DFT results

trigonal HfS2(0001)/trigonal SrSb2O6(11-20) junction | r2SCAN+rVV10 with HSE06 band edges | Ev(film) - Ev(substrate): 2.00 eV | Ec(film) - Ec(substrate): -1.01 eV
Ia-3d Gd3Ga5O12(110) on Fm-3m PbSe(110) | r2SCAN+rVV10 with HSE06 band edges (remark: 4f levels left out) | Ev(film) - Ev(substrate): -3.23 eV
wolframite InNbO4(010)/tetragonal Ba2HfS4(001) junction | r2SCAN+rVV10 with HSE06 band edges | Ev(film) - Ev(substrate): -1.55 eV | Ec(film) - Ec(substrate): 1.69 eV
monoclinic Lu2WO6(001)/trigonal Te(10-10) junction | r2SCAN+rVV10 with HSE06 band edges | Ev(film) - Ev(substrate): -3.05 eV | Ec(film) - Ec(substrate): 1.28 eV
cubic BAs(110)/rhombohedral GaF3(01-12) junction | r2SCAN+rVV10 with HSE06 band edges | Ev(film) - Ev(substrate): 5.93 eV | Ec(film) - Ec(substrate): -0.07 eV
triclinic Ca2V2O7(101)/monoclinic LuTaO4(010) junction | r2SCAN+rVV10 with HSE06 band edges | Ev(film) - Ev(substrate): -0.17 eV | Ec(film) - Ec(substrate): -1.36 eV
Fm-3m Na2Se(110) on P-4m2 HgCdTe2(100) [zincblende (110)] | r2SCAN+rVV10 with HSE06 band edges | Ev(film) - Ev(substrate): -1.38 eV | Ec(film) - Ec(substrate): 1.13 eV
rhombohedral Ba3Nb2O8(01-12)/orthorhombic Ca2SnO4(010) junction | r2SCAN+rVV10 with HSE06 band edges | Ev(film) - Ev(substrate): -0.33 eV | Ec(film) - Ec(substrate): 1.39 eV
hexagonal CdS(11-20)/orthorhombic Ag2SiO3(001) junction | r2SCAN+rVV10 with HSE06 band edges | Ev(film) - Ev(substrate): 0.13 eV | Ec(film) - Ec(substrate): 0.30 eV
perovskite GdScO3(100)/orthorhombic Bi2S3(100) junction | r2SCAN+rVV10 with HSE06 band edges (remark: 4f levels left out) | Ev(film) - Ev(substrate): -1.45 eV
cubic CdSe(110)/rhombohedral CuAlO2(01-12) junction | r2SCAN+rVV10 with HSE06 band edges | Ev(film) - Ev(substrate): 0.34 eV | Ec(film) - Ec(substrate): -1.77 eV
cubic BP(110)/monoclinic BaBiO3(111) junction | r2SCAN+rVV10 with HSE06 band edges | Ev(film) - Ev(substrate): 0.11 eV | Ec(film) - Ec(substrate): 1.47 eV
half-Heusler TaRuSb(100)/cubic SrS(100) junction | r2SCAN+rVV10 with HSE06 band edges | Ev(film) - Ev(substrate): 2.51 eV | Ec(film) - Ec(substrate): 0.34 eV
tetragonal ZnSnP2(100)/tetragonal Ga2AsP(001) [zincblende (100)] junction, lattice match 4 | r2SCAN+rVV10 with dielectric-dependent hybrid r2SCAN band edges (remark: not checked against measurements) | Ev(film) - Ev(substrate): -0.13 eV | Ec(film) - Ec(substrate): -0.19 eV
tetragonal AlInP2(100) [zincblende (110)]/cubic Ge(110) junction | r2SCAN+rVV10 (remark: not checked against measurements) | Ev(film) - Ev(substrate): -1.23 eV | Ec(film) - Ec(substrate): 0.21 eV
loellingite FeAs2(010)/orthorhombic Ag2O3(010) junction | r2SCAN+rVV10 with HSE06 band edges | Ev(film) - Ev(substrate): 0.53 eV | Ec(film) - Ec(substrate): 0.15 eV